Within PET-OMat-S (machine-learned potential), Bi_{Te} (site 2 of 4) in a sheet of TaMoTe₄ (on 1 of 24 sublattice sites) is found to have a substitution energy of 1.13 eV.

Within DFT-r2SCAN, La_{Ca} in Sr₂CaTaO₆ (P2₁/c, No. 14) (on 1 of 4 sublattice sites) is found to have a substitution energy of -3.39 eV.

Ni_{Ir} (next to 10 Ir and 2 Mn) in MnIr₈ (I4/mmm, No. 139) (on 1 of 24 sublattice sites) was studied in DFT-PBEsol, where its substitution energy equals 0.28 eV.

Within optB88-vdW, Na_{Rb} in Cs₃RbBr₄ (I4/mmm, No. 139) (on 1 of 5 sublattice sites) (remark: doubtful: it includes the strain energy of another functional's geometry) is found to have a substitution energy of 1.02 eV.

Ga_{B} in Mn₂Co₂₁B₆ (Fm3̄m, No. 225) (on 1 of 6 sublattice sites) was studied in PET-OMat-S (machine-learned potential), where its substitution energy equals 2.60 eV.

Re substituting for Co in Co3Si (P63/mmc) (1 in 18) was studied in DFT-r2SCAN, where its substitution energy equals 0.49 eV.

Pt_{Be} in orthorhombic BeSiN₂ (Pna2₁, No. 33) (on 1 of 8 sublattice sites) was studied in DFT-r2SCAN, where its substitution energy equals 7.82 eV.

Ga_{In} (site 3 of 3) in Ca₂In₈Sn (Cmmm, No. 65) (on 1 of 24 sublattice sites) was studied in DFT-PBEsol, where its substitution energy equals 0.14 eV.

Within PET-OMat-S (machine-learned potential), Ga_{Ni} in NiSi (Pmmn, No. 59) (on 1 of 16 sublattice sites) is found to have a substitution energy of 2.56 eV.

Pt_{Rh} (11-fold site) in ScRh₆P₄ (P6̄, No. 174) (on 1 of 18 sublattice sites) was studied in DFT-PBEsol, where its substitution energy equals 0.64 eV.

Within DFT-HSE06, K_{La} in La₂ZnGe (Fm3̄m, No. 225) (on 1 of 16 sublattice sites) is found to have a substitution energy of 1.57 eV.

Within PET-OMat-S (machine-learned potential), Au substituting for Ag (site 4 of 5) in Ag5CuAl4 (Pm) (1 in 20) is found to have a substitution energy of -0.50 eV.